Computed values

Within r²SCAN+rVV10, Ge1 S1 Th1 (I4/mmm) is found to have a net magnetic moment of 0.0 μB/atom.
Within VASP (PBEsol with hybrid band edges), GaAs:Mg ([Mg] = 10^18.33 cm⁻³, growth temperature 900 °C, anion share 0.55) is found to have a log10 of the holes per cm³ of 18.33, a log10 of the compensating charge per cm³ of 15.37 and a supersaturation of -0.294 eV.